| compound | case | functional | remark | calculated mean energy of the majority-spin In p level in the gap (above the valence band edge) [eV] | calculated bottom of the majority-spin In p level in the gap (above the valence band edge) [eV] | calculated top of the majority-spin In p level in the gap (above the valence band edge) [eV] | filling of the majority-spin In p level in the gap [%] | share on In of the majority-spin In p level in the gap [%] |
|---|---|---|---|---|---|---|---|---|
| 4H-SiC (P63mc) doped with indium to 1.0×10²¹ cm⁻³ (2.08% of the carbon sites) | charge-neutral periodic doping, hexagonal site bonded to 4 silicon atoms, cell fixed to the undoped r2SCAN lattice, dopant site symmetry 3m, no spin-orbit interaction | LAK on r2SCAN geometries | not checked against measurements; another form is close in energy, and other methods may prefer it | 1.36 | 1.26 | 1.47 | 100 | 32 |